Calculated properties

Calculations on AlCu₂Ti (P6₃/mmc) with PBEsol yield a resistivity ρ at 300 K of 28.5 μΩ·cm.

With PBEsol, we obtain for Ag₃AuSc₄ (P4/mmm) a resistivity ρ at 300 K of 29.6 μΩ·cm.